First-principles data

[PBE+D3(BJ)] tetragonal AlBiO3 (P4mm, no. 99): enthalpy of formation = -2.18 eV atom⁻¹
[PET-OMat-S+D3(BJ) (machine-learned potential)] tetragonal BaI3K (P4/mbm, no. 127): enthalpy of formation = -1.85 eV atom⁻¹
[PBE+D3(BJ)] InTaCl8 (P2): enthalpy of formation = -1.30 eV atom⁻¹
[SCAN] hexagonal ordered MnSe0.5Te0.5 (P-6m2, no. 187) (remark: doubtful: it includes the strain energy of another functional's geometry): enthalpy of formation = -0.58 eV atom⁻¹
[SevenNet-l3i5 (machine-learned potential)] tetragonal Ge2MgO3 (P4mm, no. 99) (remark: doubtful: it includes the strain energy of another functional's geometry): enthalpy of formation = -1.42 eV atom⁻¹
[DFT (PBEsol)] hexagonal MgO2Sn (P-6m2, no. 187): enthalpy of formation = -1.57 eV atom⁻¹
[r2SCAN meta-GGA] tetragonal Cd7Sn (P4/mmm, no. 123): enthalpy of formation = 0.06 eV atom⁻¹
[r2SCAN meta-GGA] monoclinic B4CoNi3 (Pm, no. 6) (remark: doubtful: it includes the strain energy of another functional's geometry): enthalpy of formation = -0.25 eV atom⁻¹